Relaxed structures from a DFT study of N on Se's site at the Se core of the 30° Shockley partial in ZnSe (F-43m)

They can include metastable forms and reference structures, such as a clean host or a free molecule. Learned potentials proposed many of the starting structures, and made any amorphous part.

The defect in the dipole's cell (NSe287Zn288, charge -1), relaxed in r2SCAN:
576
Lattice="21.4935 -19.6491 0.9503 20.2659 19.6491 -1.1305 0 0 16.0278" pbc="T T T"
Se 11.01 9.372 -0.538
Zn 27.219 10.346 -0.548
Se 27.195 12.768 -0.543
Se 15.689 6.109 -0.379
Se 22.667 6.143 -0.35
Zn 24.955 7.005 -0.414
Se 17.995 9.386 -0.378
Se 24.938 9.437 -0.432
Zn 13.333 10.176 -0.439
Zn 20.312 10.22 -0.379
Se 13.36 12.655 -0.435
Se 20.329 12.668 -0.355
Zn 15.695 13.458 -0.363
Zn 22.651 13.525 -0.414
Se 22.773 15.956 -0.356
Zn 22.72 3.699 -0.269
Zn 18 6.929 -0.346
Zn 18.096 16.75 -0.27
Se 25.248 -0.422 -0.068
Zn 20.605 0.41 -0.084
Zn 27.49 0.472 -0.093
Zn 13.664 0.377 -0.034
Se 16.151 -3.693 0.145
Se 23.118 -3.683 0.095
Zn 18.436 -2.868 0.084
Zn 25.426 -2.881 0.122
Se 27.867 -6.952 0.249
Se 30.206 -3.628 0.232
Se 13.913 -6.966 0.328
Zn 30.189 -6.137 0.325
Zn 4.98 -3.016 0.344
Zn 11.457 -2.871 0.251
Zn 9.257 -6.129 0.549
Se 9.185 -3.723 0.562
Zn 32.561 -2.917 0.573
Se 37.241 -3.724 0.661
Se 4.832 -0.501 0.812
Se 39.69 -0.434 0.804
Se 32.767 -0.417 0.855
Zn 2.593 0.37 0.933
Zn 37.419 0.411 0.856
Zn 9.329 0.225 1.01
Se 37.583 2.861 1.057
Zn 5.127 3.664 1.198
Zn 33.082 3.8 1.202
Se 33.064 6.213 1.27
Zn 30.742 0.677 1.404
Se 9.807 2.733 1.361
Zn 7.521 6.885 1.399
Se 28.389 9.49 1.447
Se 30.751 3.041 1.452
Se 12.164 6.036 1.534
Zn 28.402 7.07 1.451
Zn 26.106 13.542 1.515
Zn 12.153 3.518 1.586
Se 26.129 6.172 1.585
Zn 14.475 6.877 1.611
Se 14.496 9.358 1.572
Se 21.469 9.399 1.626
Zn 16.818 10.183 1.621
Zn 23.775 10.253 1.579
Se 16.848 12.649 1.639
Se 23.781 12.683 1.599
Zn 19.179 13.48 1.649
Zn 21.617 16.76 1.647
Se 16.951 2.847 1.723
Se 23.899 2.863 1.744
Zn 19.244 3.67 1.745
Zn 26.158 3.741 1.661
Se 19.186 6.122 1.664
Zn 21.488 6.955 1.652
Se 19.254 15.935 1.712
Se 21.786 -0.419 1.935
Se 28.709 -0.406 1.936
Zn 17.134 0.394 1.913
Zn 24.062 0.42 1.917
Se 14.869 -0.43 1.969
Se 24.268 -16.803 2.104
Zn 19.649 -15.953 2.131
Se 19.625 -3.684 2.096
Se 26.641 -3.676 2.147
Zn 14.932 -2.875 2.128
Zn 21.922 -2.871 2.084
Se 19.704 -13.499 2.207
Se 26.662 -13.509 2.226
Zn 22.034 -12.685 2.187
Se 22.044 -10.223 2.21
Zn 17.413 -9.39 2.248
Zn 24.366 -9.415 2.227
Se 17.382 -6.948 2.228
Se 24.356 -6.947 2.192
Zn 26.676 -6.154 2.237
Zn 19.685 -6.134 2.179
Zn 28.963 -2.895 2.192
Zn 15.122 -12.64 2.292
Se 29.02 -10.266 2.317
Se 15.102 -10.21 2.327
Se 31.356 -6.957 2.349
Zn 12.732 -6.127 2.327
Se 12.659 -3.712 2.256
Zn 31.34 -9.453 2.401
Zn 10.447 -9.373 2.477
Se 10.434 -6.958 2.525
Zn 33.694 -6.186 2.513
Se 5.804 -3.69 2.63
Se 33.739 -3.7 2.58
Zn 8.114 -2.848 2.617
Zn 36.1 -2.908 2.667
Se 36.234 -0.438 2.846
Zn 6.007 0.31 2.817
Zn 40.878 0.404 2.811
Se 1.393 -0.425 2.934
Zn 33.994 0.463 2.881
Se 8.228 -0.48 2.986
Zn 36.48 3.715 3.073
Se 6.26 2.809 3.19
Se 34.15 2.89 3.184
Zn 31.905 7.036 3.291
Zn 8.655 3.479 3.372
Se 8.671 6.021 3.404
Se 29.581 6.252 3.442
Zn 29.549 3.846 3.469
Zn 10.984 6.864 3.514
Se 11.006 9.362 3.466
Zn 27.235 10.282 3.481
Se 27.228 12.702 3.52
Se 13.429 2.796 3.631
Se 15.687 6.103 3.625
Zn 24.954 6.989 3.595
Se 17.989 9.382 3.629
Se 24.936 9.421 3.577
Zn 13.329 10.172 3.565
Zn 20.305 10.213 3.63
Se 13.36 12.653 3.57
Zn 15.695 13.458 3.642
Zn 22.646 13.497 3.611
Se 27.333 2.896 3.67
Zn 15.719 3.635 3.7
Zn 22.72 3.692 3.74
Se 22.664 6.135 3.659
Zn 17.997 6.923 3.659
Se 20.32 12.662 3.653
Se 22.68 15.942 3.681
Zn 18.11 16.751 3.723
Se 20.437 2.854 3.763
Se 11.44 -0.512 3.856
Se 18.32 -0.419 3.936
Se 25.249 -0.423 3.938
Zn 20.599 0.406 3.922
Zn 27.49 0.472 3.914
Zn 13.646 0.321 3.981
Se 20.776 -16.786 4.125
Zn 23.122 -15.972 4.101
Se 16.136 -3.686 4.141
Se 23.118 -3.684 4.102
Zn 18.426 -2.868 4.086
Zn 25.426 -2.883 4.129
Se 23.177 -13.504 4.187
Zn 18.568 -12.668 4.219
Zn 25.51 -12.694 4.222
Se 18.567 -10.22 4.246
Se 25.53 -10.22 4.237
Zn 20.884 -9.406 4.214
Se 20.862 -6.951 4.186
Zn 16.201 -6.124 4.23
Zn 23.173 -6.145 4.188
Se 30.207 -3.626 4.24
Se 16.246 -13.492 4.283
Zn 13.934 -9.383 4.337
Zn 27.862 -9.431 4.302
Se 13.905 -6.956 4.327
Se 27.866 -6.944 4.255
Zn 30.19 -6.134 4.333
Zn 11.545 -2.848 4.319
Se 11.619 -10.194 4.464
Zn 9.278 -6.128 4.552
Se 9.259 -3.723 4.612
Zn 32.562 -2.915 4.582
Se 37.251 -3.723 4.663
Zn 4.745 -2.867 4.699
Se 39.698 -0.433 4.806
Se 4.814 -0.414 4.865
Se 32.766 -0.415 4.864
Zn 37.424 0.409 4.86
Zn 2.551 0.407 4.954
Se 37.586 2.859 5.063
Zn 5.118 3.658 5.176
Zn 33.081 3.802 5.209
Se 33.061 6.216 5.277
Zn 30.742 0.682 5.412
Se 9.894 2.764 5.436
Zn 7.514 6.897 5.372
Se 30.748 3.047 5.459
Se 12.183 6.085 5.54
Zn 28.407 7.048 5.467
Se 28.4 9.466 5.478
Zn 26.094 13.533 5.544
Zn 12.199 3.598 5.586
Se 26.129 6.165 5.596
Zn 14.498 6.899 5.617
Se 14.501 9.373 5.579
Se 21.469 9.399 5.634
Zn 16.822 10.189 5.63
Zn 23.778 10.243 5.59
Se 16.847 12.652 5.647
Se 23.78 12.679 5.617
Se 16.948 2.849 5.728
Zn 26.157 3.735 5.669
Se 19.184 6.123 5.672
Zn 21.487 6.954 5.66
Zn 19.177 13.476 5.662
Se 19.226 15.932 5.73
Zn 21.564 16.77 5.704
Zn 10.266 0.271 5.762
Se 23.898 2.859 5.752
Zn 19.242 3.67 5.752
Se 21.784 -0.42 5.941
Se 28.71 -0.403 5.944
Zn 17.142 0.4 5.929
Zn 24.061 0.417 5.923
Se 14.88 -0.432 5.992
Se 24.249 -16.779 6.111
Zn 19.651 -15.953 6.136
Se 19.619 -3.684 6.099
Zn 21.918 -2.872 6.089
Se 19.705 -13.499 6.214
Se 26.659 -13.513 6.224
Zn 22.034 -12.684 6.194
Se 22.045 -10.223 6.217
Zn 24.368 -9.416 6.237
Se 17.379 -6.947 6.231
Se 24.357 -6.948 6.2
Zn 26.677 -6.155 6.247
Zn 19.683 -6.134 6.185
Se 26.641 -3.676 6.155
Zn 14.969 -2.872 6.156
Zn 28.963 -2.894 6.199
Zn 15.12 -12.637 6.297
Se 29.02 -10.26 6.314
Se 15.097 -10.207 6.331
Zn 17.41 -9.389 6.253
Zn 12.743 -6.146 6.348
Se 12.704 -3.729 6.301
Zn 31.343 -9.455 6.406
Se 31.359 -6.958 6.355
Zn 10.453 -9.381 6.488
Se 10.441 -6.965 6.534
Zn 33.697 -6.185 6.52
Se 33.747 -3.7 6.586
Se 5.829 -3.686 6.738
Zn 8.154 -2.868 6.654
Zn 36.111 -2.909 6.673
Zn 40.866 0.408 6.825
Se 8.213 -0.443 6.902
Se 36.24 -0.438 6.852
Zn 5.978 0.426 6.871
Zn 33.998 0.462 6.887
Se 1.381 -0.419 6.953
Zn 36.482 3.715 7.079
Se 6.274 2.875 7.192
Se 34.151 2.889 7.189
Zn 31.905 7.037 7.301
Zn 8.669 3.61 7.37
Se 8.666 6.097 7.4
Zn 29.549 3.846 7.482
Se 29.582 6.252 7.464
Zn 10.999 6.878 7.531
Se 11.01 9.373 7.477
Zn 27.237 10.284 7.501
Se 27.23 12.705 7.54
Se 13.441 2.827 7.639
Se 15.689 6.111 7.636
Zn 24.955 6.99 7.605
Se 17.99 9.385 7.637
Se 24.937 9.422 7.588
Zn 13.334 10.177 7.577
Zn 20.306 10.214 7.642
Se 13.362 12.657 7.579
Zn 22.648 13.498 7.641
Se 27.333 2.897 7.68
Zn 15.741 3.646 7.716
Zn 22.72 3.693 7.747
Se 22.664 6.136 7.666
Zn 18 6.927 7.67
Se 20.321 12.664 7.663
Zn 15.698 13.46 7.654
Se 22.68 15.943 7.701
Se 20.437 2.855 7.769
Zn 18.111 16.751 7.755
Se 11.447 -0.468 7.935
Se 18.329 -0.42 7.946
Se 25.248 -0.421 7.946
Zn 20.605 0.408 7.931
Zn 27.49 0.473 7.921
Zn 13.685 0.384 7.984
Se 20.772 -16.783 8.134
Zn 23.115 -15.961 8.12
Se 23.117 -3.683 8.107
Zn 18.437 -2.868 8.099
Zn 25.424 -2.881 8.135
Se 23.178 -13.497 8.197
Zn 18.568 -12.668 8.225
Zn 25.518 -12.703 8.231
Se 25.533 -10.228 8.244
Zn 20.883 -9.406 8.221
Se 20.86 -6.95 8.192
Zn 16.207 -6.13 8.24
Zn 23.171 -6.143 8.194
Se 16.152 -3.692 8.165
Se 30.208 -3.628 8.245
Se 16.246 -13.492 8.288
Se 18.566 -10.219 8.251
Zn 13.936 -9.39 8.349
Zn 27.866 -9.443 8.313
Se 13.913 -6.964 8.345
Se 27.868 -6.952 8.263
Zn 30.19 -6.137 8.338
Zn 11.529 -2.87 8.309
Se 11.619 -10.193 8.479
Zn 9.284 -6.139 8.562
Se 9.259 -3.728 8.641
Zn 32.563 -2.917 8.586
Se 37.252 -3.722 8.677
Zn 4.747 -2.865 8.816
Se 39.699 -0.433 8.823
Se 4.817 -0.41 8.879
Se 32.768 -0.417 8.868
Zn 37.424 0.409 8.871
Zn 2.554 0.41 8.972
Zn 9.379 0.264 9.06
Se 37.584 2.86 9.071
Zn 5.128 3.653 9.213
Zn 33.083 3.8 9.215
Se 33.064 6.213 9.284
Zn 30.743 0.676 9.416
Se 9.811 2.754 9.381
Zn 7.52 6.883 9.415
Se 30.752 3.041 9.466
Se 12.165 6.04 9.55
Zn 28.403 7.071 9.484
Se 28.391 9.491 9.508
Zn 12.162 3.526 9.604
Se 26.13 6.174 9.607
Zn 14.477 6.88 9.627
Se 14.497 9.36 9.587
Se 21.47 9.4 9.642
Zn 16.819 10.184 9.64
Zn 23.777 10.254 9.601
Se 23.784 12.684 9.634
Zn 26.109 13.544 9.58
Se 16.951 2.847 9.74
Zn 26.158 3.742 9.678
Se 19.187 6.123 9.679
Zn 21.489 6.956 9.668
Se 16.85 12.65 9.656
Zn 19.181 13.48 9.677
Se 19.255 15.936 9.75
Se 23.899 2.864 9.761
Zn 19.245 3.67 9.761
Zn 21.618 16.764 9.757
Zn 17.137 0.396 9.932
Zn 24.063 0.421 9.932
Se 14.872 -0.429 9.991
Se 21.787 -0.418 9.951
Se 28.71 -0.405 9.95
Se 24.253 -16.777 10.119
Zn 19.649 -15.953 10.147
Se 19.626 -3.684 10.111
Zn 21.924 -2.871 10.099
Se 19.704 -13.499 10.221
Se 26.662 -13.517 10.24
Zn 22.033 -12.683 10.205
Se 22.044 -10.222 10.224
Zn 24.366 -9.415 10.24
Se 17.382 -6.949 10.242
Se 24.356 -6.947 10.205
Zn 26.676 -6.154 10.25
Zn 19.686 -6.134 10.194
Se 26.641 -3.676 10.16
Zn 14.946 -2.874 10.159
Zn 28.964 -2.895 10.205
Zn 15.123 -12.64 10.305
Se 29.02 -10.269 10.331
Se 15.103 -10.211 10.34
Zn 17.413 -9.39 10.262
Se 12.677 -3.713 10.317
Zn 31.34 -9.453 10.416
Se 31.356 -6.958 10.362
Zn 12.735 -6.128 10.351
Zn 10.447 -9.369 10.501
Zn 33.694 -6.186 10.527
Se 10.437 -6.954 10.552
Se 33.74 -3.701 10.592
Zn 8.116 -2.857 10.685
Zn 36.101 -2.909 10.68
Se 5.807 -3.691 10.842
Zn 40.878 0.405 10.838
Se 36.235 -0.438 10.858
Zn 6.003 0.315 10.927
Zn 33.995 0.463 10.894
Se 8.227 -0.479 10.989
Se 1.395 -0.421 10.971
Zn 36.481 3.715 11.087
Se 6.256 2.812 11.217
Se 34.151 2.889 11.197
Zn 31.908 7.037 11.306
Zn 8.652 3.475 11.404
Se 8.669 6.019 11.421
Zn 29.551 3.843 11.486
Se 29.586 6.248 11.465
Zn 10.983 6.861 11.531
Se 11.004 9.36 11.481
Zn 27.222 10.354 11.53
Se 13.425 2.79 11.648
Se 15.687 6.102 11.64
Zn 24.956 7.007 11.614
Se 17.995 9.384 11.645
Se 24.941 9.439 11.598
Zn 13.328 10.17 11.581
Se 13.358 12.651 11.585
Se 27.199 12.772 11.611
Se 27.334 2.897 11.686
Zn 15.715 3.633 11.717
Se 22.668 6.144 11.674
Zn 17.998 6.925 11.676
Zn 20.312 10.219 11.651
Se 20.331 12.667 11.672
Zn 15.693 13.456 11.658
Zn 22.655 13.521 11.668
Se 22.762 15.955 11.74
Zn 18.097 16.75 11.749
Se 20.439 2.858 11.778
Zn 22.721 3.7 11.756
Se 11.426 -0.521 11.872
Zn 20.601 0.41 11.938
Zn 27.491 0.473 11.928
Se 18.323 -0.418 11.953
Se 25.249 -0.422 11.953
Zn 13.632 0.311 12.001
Se 20.775 -16.785 12.142
Zn 23.12 -15.97 12.133
Se 23.12 -3.684 12.116
Zn 18.434 -2.866 12.105
Zn 25.427 -2.882 12.143
Se 23.176 -13.503 12.205
Zn 18.569 -12.668 12.233
Zn 25.509 -12.694 12.234
Se 25.53 -10.221 12.249
Zn 20.885 -9.406 12.229
Se 20.863 -6.951 12.2
Zn 16.203 -6.126 12.247
Zn 23.174 -6.144 12.201
Se 16.147 -3.687 12.166
Se 16.247 -13.493 12.296
Se 18.568 -10.22 12.26
Zn 27.861 -9.431 12.316
Se 13.91 -6.96 12.347
Se 27.865 -6.945 12.269
Zn 30.189 -6.135 12.346
Se 30.206 -3.627 12.253
Zn 13.937 -9.385 12.353
Zn 11.48 -2.855 12.365
Se 11.623 -10.194 12.482
Zn 9.248 -6.101 12.565
Zn 32.561 -2.916 12.594
Se 9.193 -3.708 12.707
Se 37.242 -3.725 12.679
Se 39.692 -0.434 12.825
Se 4.834 -0.482 12.943
Se 32.767 -0.416 12.875
Zn 37.42 0.41 12.876
Zn 2.587 0.373 12.995
Se 37.585 2.86 13.079
Zn 4.954 -2.997 13.157
Zn 5.113 3.669 13.198
Zn 33.082 3.8 13.223
Se 33.065 6.213 13.291
Zn 30.743 0.677 13.425
Zn 7.514 6.898 13.388
Se 9.878 2.732 13.455
Se 30.751 3.041 13.473
Zn 28.406 7.061 13.481
Se 28.401 9.478 13.491
Zn 12.181 3.578 13.601
Se 12.178 6.071 13.554
Se 26.131 6.172 13.61
Zn 14.492 6.892 13.63
Se 14.5 9.368 13.593
Se 21.497 9.428 13.648
Zn 16.821 10.185 13.643
Zn 23.807 10.322 13.603
Se 23.863 12.757 13.634
Zn 26.108 14.02 13.582
Se 16.95 2.852 13.742
Zn 26.158 3.741 13.683
Se 19.194 6.133 13.686
Zn 21.497 6.979 13.674
Se 16.845 12.649 13.661
Zn 19.175 13.474 13.677
Se 19.222 15.928 13.745
Zn 21.571 16.738 13.722
Zn 10.195 0.211 13.77
Se 23.9 2.863 13.766
Zn 19.244 3.679 13.765
Zn 17.137 0.401 13.943
Zn 24.062 0.42 13.937
Se 14.875 -0.432 14.007
Se 21.787 -0.418 13.955
Se 28.71 -0.405 13.958
Se 24.257 -16.799 14.127
Se 19.625 -3.684 14.116
Zn 21.922 -2.871 14.105
Zn 19.651 -15.953 14.155
Se 19.705 -13.499 14.229
Se 26.657 -13.505 14.238
Zn 22.035 -12.686 14.214
Se 22.045 -10.224 14.233
Zn 24.367 -9.416 14.25
Se 17.382 -6.949 14.246
Se 24.357 -6.948 14.214
Zn 19.686 -6.134 14.199
Se 26.641 -3.676 14.169
Zn 14.957 -2.873 14.169
Zn 28.963 -2.895 14.213
Zn 15.123 -12.638 14.311
Se 29.019 -10.259 14.328
Se 15.102 -10.209 14.346
Zn 17.412 -9.39 14.268
Zn 26.677 -6.155 14.261
Se 12.695 -3.734 14.313
Zn 31.342 -9.455 14.42
Se 31.356 -6.958 14.368
Zn 12.73 -6.15 14.362
Zn 10.452 -9.367 14.501
Se 10.431 -6.957 14.546
Zn 33.694 -6.187 14.534
Se 33.74 -3.701 14.6
N 5.846 -3.684 14.748
Zn 7.7 -3.012 14.718
Zn 36.101 -2.909 14.687
Zn 40.868 0.408 14.84
Se 8.162 -0.539 14.917
Se 36.235 -0.438 14.866
Zn 5.987 0.466 14.9
Zn 33.995 0.463 14.901
Se 1.37 -0.437 14.968
Zn 36.48 3.716 15.094
Se 6.279 2.9 15.209
Se 34.15 2.889 15.204
Zn 31.907 7.037 15.312
Zn 8.674 3.611 15.386
Se 8.668 6.099 15.414
Zn 29.551 3.843 15.493
Se 29.585 6.248 15.469
Zn 11 6.877 15.544
Se 13.436 2.822 15.651
Se 27.334 2.896 15.692
Zn 15.735 3.644 15.728
Se 20.438 2.858 15.782
Se 11.424 -0.469 15.937
Se 18.329 -0.419 15.958
Se 20.776 -16.784 16.149
Zn 23.127 -15.977 16.137
Se 23.18 -13.508 16.212
Zn 18.568 -12.668 16.24
Zn 25.514 -12.7 16.246
Zn 20.884 -9.406 16.235
Se 20.862 -6.95 16.207
Zn 23.173 -6.144 16.208
Se 16.246 -13.492 16.303
Se 18.567 -10.219 16.267
Se 25.531 -10.225 16.258
Zn 27.865 -9.442 16.327
Zn 16.206 -6.13 16.252
Zn 13.938 -9.39 16.362
Se 11.622 -10.194 16.488
